Calculated properties

Within hybrid DFT (HSE06), a Sc interstitial (Sc_i) in thortveitite-type scandium pyrosilicate (remark: further charges may be stable) is found to have a (+3/+2) CTL above the VBM of 3.62 eV, a (+3/+2) CTL below the CBM of 2.77 eV, a (+2/+1) CTL above the VBM of 4.83 eV and a (+2/+1) CTL below the CBM of 1.56 eV.

Within hybrid DFT (HSE06), a P substitutional on S (P_S) in zirconium disulphide (ZrS2) (No. 166) (6c lattice site at (0, 0, 0.38) in reduced coordinates) (remark: further charges may be stable) is found to have a (+1/−1) CTL above the VBM of 0.64 eV and a (+1/−1) CTL below the CBM of 0.99 eV.

Within hybrid DFT (HSE06), a B vacancy (V_B) in beta-calcium tetraborate (Wyckoff site 4b, x = 0.25, y = 0.82, z = 0.02) is found to have a (−1/−2) CTL above the VBM of 2.86 eV, a (−1/−2) CTL below the CBM of 5.73 eV, a (−2/−3) CTL above the VBM of 2.98 eV and a (−2/−3) CTL below the CBM of 5.61 eV.

Within hybrid DFT (HSE06), a F substitutional on O (F_O) in clinoenstatite (magnesium metasilicate) (atomic position 4e: 0.39, 0.22, 0.51) is found to have a (+1/−1) CTL above the VBM of 4.68 eV and a (+1/−1) CTL below the CBM of 2.06 eV.

Within DD-RSH-CAM, Pb on Bi's site in Bi3In5S12 (C2/m) (site 4i at 0.45 0 0.29) is found to have a (+1/−1) CTL above the VBM of 0.30 eV and a (+1/−1) CTL below the CBM of 1.93 eV.

A Sb substitutional on Ge (Sb_Ge) in chalcopyrite zinc germanium diarsenide was studied in r2SCAN with HSE06 band edges (remark: further charges may be stable), where its (+1/0) CTL above the VBM equals 1.03 eV and its (+1/0) CTL below the CBM equals 0.00 eV.

A Nb substitutional on Hf (Nb_Hf) in β-hafnium molybdate (No. 15) was studied in hybrid DFT (HSE06), where its (+1/0) CTL above the VBM equals 3.45 eV and its (+1/0) CTL below the CBM equals 0.93 eV.

An O vacancy (V_O) in La4NiO8 (No. 65) (4j site at (0, 0.31, 0.5)) was studied in r2SCAN with HSE06 band edges (remark: further charges may be stable; By its imaginary polar vibration the perfect crystal would distort at 0 K, and these numbers are for the undistorted form), where its (+2/+1) CTL above the VBM equals 1.10 eV and its (+2/+1) CTL below the CBM equals 1.09 eV.